Calculated properties

- WRuGe2 [Fm-3m, No. 225], neutral v(Ru) center, 32-site supercell: r2SCAN+SOC N(E) within ~0.4 eV of EF 0.927 states/eV per atom